First-principles data

trigonal NaO9Tc3 (#164) by DFT (PBEsol) => volume 12.2 Å³/atom
Li2CaMnF6 (R3) by r2SCAN+U => volume 11.4 Å³/atom
tetragonal HLiSe (#76) by r2SCAN+rVV10 => volume 17.8 Å³/atom
monoclinic LuNbO6Ti (#8) by DFT (r2SCAN) => volume 12.7 Å³/atom